Simulation summary

We ran r2SCAN meta-GGA on LaAc(BO3)2 in C2/c and found that its me* at 9° from c is 1.4 m_e and its electron effective mass perpendicular to that direction is 1.1 m_e.
We ran r2SCAN meta-GGA on Y3AuZn2 in P4/mmm and found that its average interband ε₂ between 800 and 2500 nm is 29.
When Zr5Si2Se2 in Cmce is calculated with r2SCAN meta-GGA, the lightness in the CIE L*a*b* color space is 76, the CIELAB a* is 0.00, the CIELAB b* is 7 and the CIELAB chroma C* is 7.
We ran r2SCAN meta-GGA on Ca4Ag2Ge in R-3m and found that its principal component of the electric field gradient at the silver site is -1.26 ×10²¹ V/m², its quadrupole asymmetry parameter for silver is 0.00, its principal component of the electric field gradient at the germanium site is 0.09 ×10²¹ V/m², its quadrupole asymmetry parameter for germanium is 0.00, its magnitude of the Ge quadrupole coupling constant is 0.444 MHz and its maximum germanium nuclear quadrupole resonance (NQR) frequency is 0.074 MHz.